Computed values

formula; symmetry; system; functional; remark; result
bare wurtzite ZnO(10-10); -; reaction SiH2Cl2 → SiH2Cl* + Cl* (dissociative adsorption), periodic cell with a 1.34 nm² cross section; HSE06-D3(BJ)//r²SCAN+rVV10; the path is probably at a poor site; computed energy gap of the thin slab including surface states with the products bound to the surface 2.55 eV
TiI4 + GeH2 → Ti(GeH2I)I3 (insertion, gas phase); -; -; ωB97X-D3(BJ); a species has a lower, rearranged form; "reaction entropy ΔSr (298 K, 1 bar) -141.0 J/(mol K); ΔZPE of reaction 13.3 kJ/mol"
diamond cubic silicon; Fd-3m, no. 227; carbon interstitial next to the fluorine interstitial (C_i–F_i), total magnetic moment 1 μB for q = 0 and 0 μB for q = -1; HSE06; -; "acceptor level (0/1-) above Ev 0.74 eV; acceptor level (0/1-) below Ec 0.40 eV"
m-phase HfO2 (P21/c) containing magnesium at 6.25% and molybdenum at 6.25% of all cations; -; cell and ions relaxed to zero stress, single Hf28Mg2Mo2O64 SQS cell; GGA-PBEsol; not checked against measurements; mean electronic dielectric constant 5.22
V_O near the interface of orthorhombic HfO2 with its (100) face on amorphous Al2O3; -; site bonded to 1 Al and 2 Hf, 0.8 Å on the orthorhombic HfO2 side of interface 1; HSE06; "one site in one model; this method missed its lab check"; "defect charge transition energy (+2/+1) above the valence band edge of orthorhombic HfO2 4.52 eV; (+2/+1) transition level below the conduction band minimum of orthorhombic HfO2 1.51 eV; +2/+1 trap level above the valence band edge of amorphous Al2O3 4.19 eV; separation between the amorphous Al2O3 conduction-band edge and the +2/+1 trap level, EC − Et 1.25 eV; defect charge transition energy (+1/0) above the valence band edge of orthorhombic HfO2 4.65 eV; (+1/0) transition level below the conduction band minimum of orthorhombic HfO2 1.38 eV"
ferroelectric orthorhombic hafnium oxide; -; carbon-on-oxygen substitution next to a lanthanum-on-hafnium substitution (CO–LaHf), C1-symmetric defect at the 4-fold O site, q = +1; PBEsol at r²SCAN's lattice; -; ⟨d(C–O)⟩ over 2 O neighbors of the defect C 1.493 Å
alpha-quartz silica; P3_221, no. 154; carbon-on-oxygen substitution next to the potassium interstitial (C_O–K_i), in the q = -1 charge state; r²SCAN; -; "Bader charge of one O atom 4.8 Å from the defect center -1.61 e; Bader charge of one O atom 5.7 Å from the defect center -1.61 e"
Mo(110) with no preadsorbed species; -; "band of the rock of CH3 bonded to N (the highest in wavenumber of 4 such; one mode per cell) at the reacting site before the step NMe2* + H* → HNMe2 (earlier: HNMe2 dissociates at a bond to H), lateral cell size 1.1 nm²"; r²SCAN+rVV10; such values missed their lab check in r2SCAN+rVV10; "wave number (harmonic) 1196 cm⁻¹; harmonic wavenumber after deuteration (H → D) 1062 cm⁻¹"
a-In-Ga-Sn-O (In:Ga:Sn = 1:1:1) containing an H_i defect; -; charge state +1, H forms a hydroxyl on an O with two Sn neighbours (2.13, 2.34 Å), nearest other O 2.3 Å from H; r²SCAN; "a learned potential made the glass; this method's wavenumbers just missed their lab check"; "harmonic ν(O-H) 3641 cm⁻¹; r(O–H) 0.972 Å; Bader charge of H 0.59 e"
Cu (copper); Fm-3m, no. 225; lanthanum diffusion by exchange with a vacancy, replacing copper, with a copper-site vacancy as its partner; optB86b-vdW on r²SCAN geometries; the same calculation in r2SCAN missed its lab check on differences between solutes; "activation energy of diffusion with equilibrium vacancies 1.09 eV; diffusion activation energy at constant vacancy concentration -0.05 eV"
wurtzite gallium nitride; P6_3mc, no. 186; sulfur-on-nitrogen substitution next to a gallium vacancy (SN–VGa), charge 0, spin 1, about C1 symmetry, nucleus: Ga with 4 N at 1.93 to 1.97 Å, 1.93 Å from the atom with the most spin; HSE06; the isotropic part lacks core polarization; "principal value of A(⁶⁹Ga) closest to zero -46.9 MHz; intermediate-magnitude principal value of the ⁶⁹Ga hyperfine tensor -48.0 MHz; principal value of A(⁶⁹Ga) with the greatest magnitude -48.3 MHz"
tetragonal strontium titanate; -; gold-on-titanium substitution (AuTi), charge -2, spin 1/2, about C1 symmetry, nucleus: Ti with 6 O at 1.82 to 2.07 Å, 3.9 Å from the atom with the most spin; PBEsol on HSE06 geometries; "hardly checked against measurements for such a metal; this charge is never the stable one; some of the distortion may be the host's own"; "isotropic hyperfine parameter a for ⁴⁷Ti -4.94 MHz; dipolar hyperfine constant T for ⁴⁷Ti (A∥ = a_iso + 2T) -1.47 MHz"